triclinic Ru2OsP12 [P1] was studied in DFT (LDA) (remark: doubtful: it includes the strain energy of another functional's geometry), where its enthalpy of mixing ΔH_mix from the P-1 end members OsP4 and RuP4 equals 0.497 meV per atom.